DFT results

* Cs2MgI4 (space group I4/mmm, #139), (100) face, film thickness 8.7 Å: HSE03 (remark: doubtful: it includes the strain energy of another functional's geometry) surface energy 0.11 J m⁻²